We ran Stillinger-Weber (force field) on Hg2SSe in P-4m2 (-0.5% biaxial strain in the (001) plane) and found that its volume per atom is 26.5 A^3/atom. When GeSn$_{2}$C$_{3}$ in P3m1 is calculated with DFT-LDA, the volume per atom is 14.4 A^3/atom. We ran PET-MAD-S 1.6 (machine-learned potential) on Ag$_{4}$CuAl$_{5}$ in P$\bar{6}$m2 (-0.75% strain applied along the [0001] axis) and found that its volume per atom is 15.9 A^3/atom. When Sr$_{2}$CrAlO$_{5}$ in Ima2 is calculated with PBE+U, the volume per atom is 13.3 A^3/atom. We ran DFT (PBEsol) on Pb$_{2}$SnSSe$_{2}$ in Immm and found that its volume per atom is 26.8 A^3/atom. We ran MACE-MPA-0 (machine-learned potential) on HfTi$_{4}$N$_{5}$ in Immm and found that its volume per atom is 10.1 A^3/atom. When MgZn$_{5}$S$_{6}$ in Cm (pressure: 8 GPa) is calculated with DFT (PBE), the volume per atom is 18.7 A^3/atom. When RePdAgIn in F$\bar{4}$3m (pressure: 4 GPa) is calculated with PET-OMat-S (machine-learned potential), the volume per atom is 16.9 A^3/atom.